Relaxed structures from a DFT study of O on Si's site at the I3 (T2) stacking fault on (0001) in Si (P63/mmc)

They can include metastable forms, forms that only their symmetry keeps from distorting, and reference structures, such as a clean host or a free molecule. Many lattices were held, and may come from another functional. Learned potentials proposed many of the starting structures, and made any amorphous part.

A periodic cell with the fault and a point defect at one site (1 O and 239 Si atoms), relaxed in r2SCAN:
240
Lattice="11.487 -6.632 0 0 13.264 0 0 0 31.6319" pbc="T T T"
Si 5.744 -3.317 0.019
Si 9.573 -3.316 0.019
Si 0 -0.001 0.017
Si 3.83 -0.002 0.015
Si 7.66 -0.001 0.017
Si 1.914 3.316 0.015
Si 5.745 3.316 0.015
Si 9.574 3.316 0.019
Si 0 6.632 0.02
Si 3.83 6.632 0.017
Si 7.659 6.632 0.019
Si 1.915 9.946 0.019
Si 5.745 -3.317 2.389
Si 9.572 -3.316 2.389
Si 3.829 -0.001 2.383
Si 7.66 -0.001 2.386
Si 1.914 3.316 2.383
Si 5.745 3.316 2.383
Si 9.574 3.315 2.388
Si 0 6.633 2.389
Si 3.829 6.634 2.387
Si 7.659 6.632 2.388
Si 11.486 6.631 2.387
Si 1.914 9.947 2.389
Si 7.659 -4.422 3.192
Si 1.914 -1.106 3.184
Si 5.745 -1.105 3.184
Si 9.574 -1.106 3.19
Si 0 2.21 3.184
Si 3.83 2.211 3.177
Si 7.659 2.21 3.184
Si 1.916 5.527 3.184
Si 5.744 5.527 3.184
Si 9.572 5.526 3.19
Si 0.001 8.843 3.192
Si 3.83 8.844 3.19
Si 3.83 2.211 5.541
Si 7.659 -4.421 5.565
Si 1.916 -1.104 5.553
Si 5.743 -1.104 5.553
Si 9.575 -1.107 5.562
Si 0.002 2.211 5.553
Si 7.657 2.211 5.552
Si 1.916 5.525 5.553
Si 5.743 5.525 5.552
Si 9.571 5.525 5.562
Si 0.001 8.843 5.565
Si 3.829 8.845 5.562
Si 3.829 0.004 6.346
Si 1.918 3.314 6.347
Si 5.741 3.314 6.346
Si 5.744 -3.311 6.361
Si 9.577 -3.319 6.362
Si 0 0 6.352
Si 7.658 0 6.351
Si 9.569 3.313 6.361
Si 0.005 6.63 6.361
Si 3.829 6.632 6.351
Si 7.654 6.63 6.361
Si 1.915 9.953 6.362
Si 5.744 -3.304 8.734
Si 9.583 -3.322 8.735
Si 0.003 0.002 8.721
Si 7.655 0.002 8.72
Si 3.829 0.051 8.714
Si 1.959 3.29 8.714
Si 5.7 3.291 8.713
Si 9.562 3.31 8.734
Si 0.01 6.626 8.734
Si 3.829 6.628 8.721
Si 7.648 6.626 8.734
Si 1.915 9.96 8.735
Si 7.659 -4.421 9.523
Si 1.932 -1.08 9.513
Si 5.727 -1.081 9.513
Si 9.572 -1.105 9.517
Si 0.03 2.213 9.513
Si 7.629 2.213 9.513
Si 1.927 5.499 9.513
Si 5.731 5.5 9.513
Si 9.573 5.527 9.517
Si 0.001 8.843 9.523
Si 3.829 8.842 9.517
Si 3.831 2.211 9.61
Si 7.658 -4.421 11.891
Si 9.593 -1.117 11.885
Si 1.964 -0.974 11.882
Si 5.694 -0.974 11.882
Si 0.138 2.187 11.882
Si 7.52 2.188 11.882
Si 2.004 5.418 11.882
Si 5.654 5.418 11.882
Si 9.552 5.515 11.885
Si 0 8.842 11.891
Si 3.829 8.866 11.885
Si 9.649 -3.339 12.674
Si 5.725 -3.237 12.674
Si 7.673 -0.009 12.685
Si 3.828 0.307 12.71
O 3.827 2.21 12.674
Si 2.179 3.162 12.711
Si 5.477 3.163 12.709
Si 9.496 3.292 12.674
Si 0.059 6.577 12.674
Si 3.829 6.649 12.685
Si 7.599 6.577 12.674
Si 11.472 6.623 12.685
Si 1.933 10.026 12.674
Si 5.744 -3.304 15.024
Si 9.583 -3.323 15.023
Si 0.002 0.001 15.036
Si 3.829 0.03 15.049
Si 7.656 0.001 15.036
Si 1.941 3.301 15.049
Si 5.717 3.3 15.048
Si 9.562 3.309 15.023
Si 0.011 6.626 15.024
Si 3.829 6.63 15.036
Si 7.647 6.626 15.023
Si 1.914 9.96 15.023
Si 3.829 -2.198 15.812
Si 7.666 -2.212 15.82
Si 9.577 1.099 15.82
Si 0.011 4.414 15.812
Si 7.647 4.414 15.811
Si 11.479 4.42 15.82
Si 1.917 7.744 15.821
Si 5.74 7.744 15.82
Si 9.568 7.731 15.82
Si 1.91 1.102 15.863
Si 5.748 1.103 15.862
Si 3.829 4.426 15.862
Si 3.829 -2.203 18.191
Si 7.662 -2.213 18.195
Si 1.911 1.103 18.226
Si 5.747 1.103 18.226
Si 9.576 1.102 18.195
Si 0.007 4.416 18.191
Si 3.829 4.424 18.226
Si 7.651 4.416 18.19
Si 11.483 4.419 18.195
Si 1.915 7.741 18.195
Si 5.743 7.741 18.195
Si 9.569 7.734 18.195
Si 5.743 -3.312 18.988
Si 9.576 -3.319 18.988
Si 3.829 -0.002 19.007
Si 7.666 -0.005 18.999
Si 1.913 3.316 19.008
Si 5.745 3.316 19.007
Si 9.569 3.314 18.988
Si 0.004 6.629 18.988
Si 3.829 6.64 18.999
Si 7.655 6.629 18.988
Si 11.48 6.627 18.999
Si 1.915 9.952 18.989
Si 5.743 -3.315 21.342
Si 9.574 -3.317 21.342
Si 7.662 -0.003 21.349
Si 9.571 3.314 21.342
Si 0.001 6.63 21.342
Si 3.829 6.636 21.349
Si 7.657 6.629 21.342
Si 11.483 6.629 21.349
Si 1.915 9.949 21.342
Si 3.829 -0.003 21.355
Si 1.913 3.316 21.356
Si 5.745 3.316 21.355
Si 7.658 -4.422 22.135
Si 11.485 -4.424 22.143
Si 5.746 -1.107 22.143
Si 9.576 -1.108 22.142
Si 3.829 2.21 22.145
Si 7.66 2.208 22.143
Si 1.915 5.529 22.144
Si 5.743 5.528 22.144
Si 9.57 5.524 22.141
Si 0 8.842 22.135
Si 3.83 8.846 22.142
Si 1.912 12.157 22.144
Si 7.659 -4.422 24.508
Si 5.745 -1.107 24.514
Si 9.575 -1.107 24.512
Si 0 2.209 24.514
Si 3.83 2.21 24.515
Si 7.66 2.209 24.514
Si 1.915 5.527 24.514
Si 5.744 5.527 24.514
Si 9.572 5.525 24.512
Si 0.001 8.842 24.508
Si 3.83 8.844 24.512
Si 1.914 12.157 24.514
Si 5.745 -3.318 25.312
Si 9.572 -3.318 25.311
Si 3.83 -0.002 25.312
Si 7.66 -0.002 25.312
Si 1.914 3.316 25.312
Si 5.745 3.315 25.312
Si 9.574 3.314 25.311
Si 0.001 6.632 25.312
Si 3.829 6.633 25.312
Si 7.658 6.632 25.311
Si 1.914 9.947 25.311
Si -0.001 13.262 25.312
Si 5.745 -3.317 27.681
Si 9.573 -3.317 27.68
Si 3.83 -0.001 27.681
Si 7.659 -0.001 27.681
Si 1.915 3.315 27.681
Si 5.745 3.316 27.681
Si 9.574 3.315 27.68
Si 0.001 6.632 27.681
Si 3.83 6.632 27.681
Si 7.659 6.632 27.68
Si 1.915 9.947 27.68
Si 0 13.263 27.681
Si 7.659 -4.422 28.481
Si 1.915 -1.107 28.48
Si 5.745 -1.107 28.48
Si 9.574 -1.107 28.48
Si 0 2.21 28.48
Si 3.83 2.21 28.479
Si 7.66 2.21 28.48
Si 1.915 5.527 28.48
Si 5.745 5.527 28.48
Si 9.573 5.525 28.48
Si 0.001 8.842 28.481
Si 3.83 8.843 28.48
Si 5.745 -1.107 30.85
Si 9.574 -1.106 30.85
Si 0 2.21 30.849
Si 3.83 2.21 30.848
Si 7.66 2.21 30.849
Si 1.915 5.527 30.85
Si 5.745 5.527 30.849
Si 9.573 5.526 30.849
Si 3.83 8.843 30.85
Si 1.915 12.157 30.849
Si 7.659 -4.422 30.851
Si 0.001 8.842 30.851

A periodic cell with the fault and a point defect at one site (1 O and 239 Si atoms), relaxed in r2SCAN:
240
Lattice="11.487 -6.632 0 0 13.264 0 0 0 31.6319" pbc="T T T"
Si 5.747 -3.318 0.035
Si 9.579 -3.321 0.038
Si 0.005 0.001 0.041
Si 3.832 -0.002 0.034
Si 7.661 -0.003 0.036
Si 1.918 3.313 0.034
Si 5.746 3.313 0.034
Si 9.576 3.312 0.035
Si 0.007 6.627 0.038
Si 3.83 6.626 0.042
Si 7.659 6.628 0.036
Si 1.918 9.948 0.036
Si 5.754 -3.322 2.406
Si 9.591 -3.326 2.412
Si 0.015 0 2.416
Si 3.838 -0.005 2.406
Si 7.666 -0.006 2.409
Si 1.927 3.308 2.405
Si 5.751 3.309 2.405
Si 9.582 3.308 2.406
Si 0.017 6.619 2.412
Si 3.835 6.617 2.417
Si 7.666 6.623 2.407
Si 1.925 9.944 2.407
Si 7.672 -4.429 3.203
Si 1.93 -1.109 3.216
Si 5.75 -1.111 3.21
Si 9.584 -1.113 3.203
Si 0.024 2.21 3.231
Si 3.839 2.204 3.211
Si 7.665 2.207 3.21
Si 1.926 5.505 3.231
Si 5.754 5.514 3.217
Si 9.585 5.521 3.202
Si 0.013 8.833 3.203
Si 3.84 8.833 3.202
Si 7.68 -4.434 5.571
Si 1.936 -1.105 5.592
Si 5.755 -1.112 5.584
Si 9.595 -1.119 5.571
Si 0.043 2.212 5.613
Si 3.845 2.201 5.584
Si 7.668 2.203 5.584
Si 1.934 5.488 5.613
Si 5.753 5.506 5.593
Si 9.588 5.517 5.57
Si 0.021 8.828 5.571
Si 3.844 8.833 5.57
Si 9.594 -3.328 6.379
Si 0.011 -0.007 6.377
Si 3.851 0.008 6.407
Si 7.68 -0.014 6.362
Si 5.746 3.291 6.409
Si 9.593 3.305 6.364
Si 0.02 6.617 6.378
Si 3.84 6.624 6.378
Si 7.671 6.618 6.371
Si 1.932 9.942 6.371
Si 5.762 9.934 6.364
Si 1.971 3.282 6.484
Si 9.605 -3.325 8.746
Si 0.012 0.002 8.742
Si 7.684 -0.016 8.724
Si 9.612 3.305 8.728
Si 0.024 6.607 8.746
Si 3.832 6.619 8.743
Si 7.678 6.617 8.737
Si 1.937 9.936 8.737
Si 5.772 9.917 8.728
Si 3.864 -0.016 8.794
Si 5.773 3.291 8.796
Si 2.021 3.253 8.911
Si 7.686 -4.438 9.534
Si 5.785 -1.142 9.523
Si 9.59 -1.116 9.54
Si 7.709 2.192 9.524
Si 5.753 5.523 9.527
Si 9.591 5.513 9.534
Si 0.028 8.826 9.534
Si 3.85 8.832 9.534
Si 1.922 12.151 9.527
Si 0.024 2.202 9.574
Si 1.933 5.508 9.574
Si 3.974 2.124 9.8
O 4.453 1.845 11.585
Si 5.752 -1.082 11.882
Si 9.583 -1.112 11.907
Si 1.956 -0.973 11.88
Si 0.01 2.241 11.936
Si 7.639 2.193 11.883
Si 11.484 2.256 11.899
Si 5.648 5.424 11.88
Si 1.892 5.506 11.936
Si 9.554 5.538 11.9
Si 7.617 8.821 11.899
Si 3.811 8.853 11.9
Si 3.917 0.25 12.52
Si 5.567 3.116 12.523
Si 11.47 -6.604 12.692
Si 5.715 -3.297 12.689
Si 9.548 -3.332 12.698
Si 7.673 -0.008 12.688
Si 1.961 3.292 12.69
Si 9.54 3.332 12.689
Si 3.797 6.634 12.693
Si 7.589 6.577 12.681
Si 0.001 6.661 12.699
Si 1.928 10.034 12.681
Si 3.812 0.115 14.921
Si 5.636 3.275 14.923
Si 11.47 -6.616 15.038
Si 5.71 -3.289 15.033
Si 9.539 -3.307 15.044
Si 7.64 0.011 15.037
Si 11.463 0.025 15.044
Si 9.533 3.333 15.033
Si 1.856 3.351 15.016
Si 3.806 6.64 15.039
Si 7.617 6.639 15.026
Si 1.888 9.981 15.026
Si 7.628 -2.197 15.834
Si 11.445 -2.186 15.839
Si 3.798 -2.129 15.753
Si 1.891 1.147 15.814
Si 5.722 1.118 15.827
Si 9.547 1.125 15.834
Si 3.781 4.421 15.816
Si 7.572 4.408 15.754
Si 11.451 4.44 15.829
Si 9.542 7.74 15.824
Si 1.897 7.763 15.825
Si 5.71 7.76 15.829
Si 3.803 -2.167 18.152
Si 7.633 -2.196 18.205
Si 11.456 -2.192 18.208
Si 1.894 1.122 18.19
Si 5.716 1.122 18.199
Si 9.548 1.121 18.204
Si 3.804 4.431 18.191
Si 7.608 4.423 18.152
Si 11.457 4.435 18.199
Si 9.545 7.746 18.198
Si 1.893 7.758 18.198
Si 5.717 7.758 18.199
Si 11.466 -6.617 18.989
Si 5.706 -3.29 18.979
Si 9.546 -3.306 18.999
Si 3.804 0.021 18.995
Si 7.633 0.016 18.996
Si 11.465 0.02 18.999
Si 1.888 3.332 18.991
Si 5.714 3.329 18.995
Si 9.532 3.336 18.979
Si 3.806 6.644 18.989
Si 7.629 6.634 18.977
Si 1.899 9.974 18.977
Si 11.468 -6.619 21.344
Si 5.715 -3.3 21.337
Si 9.55 -3.307 21.349
Si 3.809 0.013 21.348
Si 7.637 0.012 21.349
Si 11.468 0.015 21.35
Si 1.893 3.328 21.345
Si 5.723 3.327 21.349
Si 9.545 3.332 21.337
Si 3.809 6.642 21.344
Si 7.635 6.637 21.335
Si 1.899 9.966 21.335
Si 11.467 -4.41 22.144
Si 1.896 -1.093 22.143
Si 5.723 -1.093 22.145
Si 9.553 -1.094 22.143
Si 3.808 2.223 22.144
Si 7.638 2.223 22.145
Si 11.467 2.23 22.132
Si 1.895 5.539 22.144
Si 5.724 5.538 22.143
Si 9.552 5.54 22.14
Si 3.808 8.854 22.14
Si 7.631 8.851 22.132
Si 11.474 -4.414 24.517
Si 1.902 -1.098 24.517
Si 5.731 -1.098 24.519
Si 9.56 -1.098 24.516
Si 3.816 2.219 24.517
Si 7.646 2.219 24.519
Si 11.474 2.222 24.51
Si 1.902 5.535 24.517
Si 5.731 5.535 24.517
Si 9.559 5.535 24.515
Si 7.642 8.849 24.51
Si 3.815 8.851 24.515
Si 11.474 -6.625 25.318
Si 9.557 -3.31 25.316
Si 3.816 0.007 25.319
Si 7.646 0.007 25.319
Si 11.474 0.01 25.315
Si 1.902 3.323 25.319
Si 5.731 3.324 25.318
Si 9.561 3.325 25.318
Si 3.817 6.64 25.318
Si 7.645 6.64 25.318
Si 1.901 9.955 25.318
Si 5.73 9.954 25.318
Si 11.481 -6.63 27.69
Si 9.566 -3.314 27.689
Si 3.823 0.003 27.69
Si 7.653 0.003 27.691
Si 11.481 0.004 27.689
Si 1.909 3.319 27.69
Si 5.738 3.319 27.69
Si 9.568 3.32 27.691
Si 3.823 6.635 27.69
Si 7.653 6.635 27.691
Si 5.738 9.95 27.691
Si 1.909 9.95 27.691
Si 7.654 -4.419 28.494
Si 11.482 -4.419 28.491
Si 1.909 -1.103 28.492
Si 5.739 -1.103 28.492
Si 9.569 -1.103 28.494
Si 3.824 2.213 28.491
Si 7.653 2.213 28.492
Si 11.483 2.213 28.494
Si 1.91 5.53 28.491
Si 5.738 5.53 28.492
Si 9.568 5.53 28.495
Si 3.824 8.844 28.495
Si 7.662 -4.424 30.867
Si 1.917 -1.106 30.865
Si 5.747 -1.107 30.864
Si 9.577 -1.108 30.868
Si 0.004 2.209 30.863
Si 3.832 2.209 30.863
Si 7.661 2.208 30.864
Si 1.918 5.524 30.863
Si 5.744 5.525 30.865
Si 9.577 5.525 30.869
Si 0.004 8.839 30.867
Si 3.831 8.839 30.869

A periodic cell with the fault and a point defect at one site (1 O and 239 Si atoms), relaxed in r2SCAN:
240
Lattice="11.487 -6.632 0 0 13.264 0 0 0 31.6319" pbc="T T T"
Si 9.576 -3.335 0.033
Si 3.83 -0.018 0.029
Si 7.662 -0.014 0.03
Si 1.916 3.298 0.029
Si 5.745 3.298 0.029
Si 9.572 3.297 0.033
Si 0.005 6.611 0.035
Si 3.83 6.61 0.038
Si 7.657 6.611 0.035
Si 11.486 6.617 0.03
Si 1.915 9.928 0.026
Si 5.746 9.928 0.025
Si 9.579 -3.35 2.405
Si 3.83 -0.033 2.399
Si 7.663 -0.025 2.401
Si 1.918 3.284 2.4
Si 5.742 3.284 2.4
Si 9.568 3.282 2.405
Si 0.006 6.593 2.407
Si 3.83 6.592 2.412
Si 7.654 6.593 2.408
Si 11.484 6.606 2.401
Si 1.912 9.91 2.394
Si 5.749 9.91 2.394
Si 5.752 -1.143 3.184
Si 9.574 -1.14 3.202
Si 0.011 2.183 3.215
Si 3.83 2.178 3.202
Si 7.65 2.183 3.215
Si 11.484 2.173 3.199
Si 1.918 5.484 3.222
Si 5.743 5.484 3.222
Si 9.574 5.492 3.202
Si 3.831 8.807 3.193
Si 7.664 8.805 3.199
Si 1.909 12.121 3.184
Si 5.762 -1.162 5.547
Si 1.898 12.103 5.547
Si 9.577 -1.152 5.572
Si 0.02 2.179 5.593
Si 3.83 2.156 5.573
Si 7.64 2.178 5.593
Si 11.48 2.157 5.569
Si 1.924 5.46 5.601
Si 5.736 5.459 5.601
Si 9.571 5.48 5.572
Si 3.83 8.796 5.56
Si 7.667 8.788 5.569
Si 3.83 -0.074 6.304
Si 9.578 -3.362 6.378
Si 7.663 -0.039 6.362
Si 1.946 3.249 6.446
Si 5.713 3.248 6.445
Si 9.568 3.27 6.378
Si 0.006 6.578 6.375
Si 3.83 6.591 6.378
Si 7.654 6.578 6.374
Si 11.483 6.594 6.363
Si 1.909 9.895 6.353
Si 5.751 9.894 6.353
Si 3.829 -0.149 8.643
Si 9.581 -3.363 8.749
Si 7.663 -0.034 8.728
Si 9.564 3.269 8.749
Si 0.007 6.565 8.742
Si 3.829 6.586 8.746
Si 7.652 6.565 8.742
Si 11.482 6.598 8.729
Si 1.897 9.876 8.718
Si 5.761 9.876 8.717
Si 1.978 3.217 8.852
Si 5.68 3.217 8.851
Si 5.767 -1.182 9.49
Si 9.569 -1.146 9.535
Si 11.475 2.149 9.533
Si 9.576 5.485 9.535
Si 3.829 8.805 9.526
Si 7.67 8.781 9.532
Si 1.891 12.082 9.49
Si 0.012 2.171 9.565
Si 7.646 2.171 9.564
Si 1.929 5.471 9.559
Si 5.729 5.471 9.558
Si 3.83 1.925 9.682
O 3.83 1.382 11.282
Si 7.709 -4.407 11.897
Si 5.771 -1.115 11.851
Si 9.575 -1.079 11.902
Si 11.435 2.223 11.898
Si 0.172 2.259 11.93
Si 7.484 2.258 11.929
Si 1.942 5.572 11.92
Si 5.715 5.571 11.92
Si 9.568 5.553 11.902
Si 3.829 8.891 11.893
Si 1.886 12.148 11.851
Si 3.829 0.084 12.367
Si 5.773 -3.298 12.683
Si 9.657 -3.292 12.692
Si 0.014 0.035 12.683
Si 7.642 0.035 12.683
Si 11.486 0.022 12.704
Si 9.485 3.34 12.691
Si 2.157 3.404 12.743
Si 5.499 3.404 12.742
Si 3.829 6.71 12.707
Si 7.658 6.654 12.703
Si 1.887 9.964 12.683
Si 3.828 0.159 14.824
Si 5.741 -3.26 15.027
Si 9.586 -3.271 15.039
Si 0.01 0.043 15.032
Si 7.647 0.043 15.032
Si 9.557 3.361 15.038
Si 0 6.688 15.05
Si 7.656 6.688 15.049
Si 1.915 10.004 15.026
Si 1.932 3.389 15.063
Si 5.723 3.388 15.063
Si 3.828 6.682 15.056
Si 3.828 -2.076 15.716
Si 9.582 -5.481 15.832
Si 7.661 -2.167 15.825
Si 1.93 1.163 15.799
Si 5.726 1.163 15.799
Si 9.56 1.151 15.832
Si 0 4.48 15.841
Si 7.655 4.48 15.84
Si 11.482 4.465 15.824
Si 1.919 7.797 15.841
Si 5.737 7.797 15.841
Si 3.828 4.486 15.893
Si 3.828 -2.138 18.126
Si 9.577 -5.488 18.204
Si 7.661 -2.172 18.198
Si 1.926 1.144 18.18
Si 5.731 1.144 18.18
Si 9.567 1.144 18.204
Si 0.002 4.464 18.212
Si 3.829 4.472 18.247
Si 7.655 4.463 18.211
Si 11.483 4.46 18.197
Si 1.915 7.784 18.21
Si 5.743 7.784 18.21
Si 5.729 -3.26 18.972
Si 9.573 -3.278 18.999
Si 0.009 0.04 18.988
Si 3.829 0.041 18.992
Si 7.648 0.04 18.988
Si 11.486 0.044 19.002
Si 1.912 3.349 19.004
Si 5.745 3.349 19.003
Si 9.571 3.354 18.999
Si 3.829 6.684 19.016
Si 7.659 6.675 19.002
Si 1.928 10.004 18.972
Si 5.734 -3.277 21.333
Si 0.003 0.032 21.343
Si 3.828 0.03 21.346
Si 7.654 0.031 21.343
Si 1.923 9.987 21.333
Si 9.571 -3.285 21.351
Si 1.912 3.342 21.354
Si 5.746 3.342 21.354
Si 9.572 3.347 21.351
Si 0 6.665 21.352
Si 3.828 6.669 21.363
Si 7.658 6.665 21.352
Si 7.65 -4.386 22.138
Si 11.484 -4.394 22.149
Si 1.915 -1.074 22.145
Si 5.742 -1.074 22.145
Si 9.57 -1.074 22.142
Si 3.829 2.238 22.146
Si 7.66 2.238 22.149
Si 1.913 5.555 22.146
Si 5.744 5.555 22.146
Si 9.575 5.558 22.142
Si 0.007 8.878 22.138
Si 3.829 8.88 22.148
Si 7.655 -4.402 24.513
Si 11.486 -4.406 24.52
Si 1.915 -1.089 24.518
Si 5.744 -1.088 24.518
Si 9.572 -1.088 24.516
Si 3.83 2.226 24.518
Si 7.66 2.226 24.52
Si 1.915 5.542 24.518
Si 5.745 5.542 24.518
Si 9.574 5.544 24.516
Si 0.004 8.862 24.513
Si 3.83 8.863 24.52
Si 5.744 -3.3 25.321
Si 9.57 -3.3 25.316
Si 0 0.014 25.32
Si 3.829 0.014 25.32
Si 7.658 0.014 25.32
Si 1.914 3.33 25.318
Si 5.744 3.33 25.318
Si 9.575 3.331 25.316
Si 0 6.648 25.316
Si 3.829 6.648 25.316
Si 7.659 6.649 25.315
Si 1.915 9.964 25.321
Si 5.745 -3.316 27.692
Si 9.573 -3.315 27.687
Si 0.001 0 27.69
Si 3.83 0 27.69
Si 7.659 0 27.69
Si 1.916 3.316 27.689
Si 5.744 3.317 27.688
Si 9.575 3.317 27.688
Si 0.001 6.632 27.687
Si 3.83 6.632 27.687
Si 7.659 6.633 27.687
Si 1.915 9.948 27.692
Si 7.661 -4.424 28.491
Si 1.915 -1.106 28.492
Si 5.745 -1.106 28.492
Si 9.575 -1.107 28.491
Si 0.001 2.21 28.488
Si 3.83 2.21 28.489
Si 7.66 2.21 28.488
Si 1.916 5.526 28.489
Si 5.745 5.526 28.489
Si 9.573 5.525 28.491
Si 0 8.84 28.491
Si 3.83 8.84 28.491
Si 5.747 -1.121 30.863
Si 9.576 -1.122 30.863
Si 0.002 2.196 30.859
Si 3.831 2.194 30.86
Si 7.659 2.196 30.858
Si 1.918 5.51 30.86
Si 5.744 5.51 30.861
Si 9.572 5.51 30.863
Si -0.001 8.824 30.862
Si 3.831 8.822 30.862
Si 7.662 8.824 30.862
Si 1.914 12.143 30.863
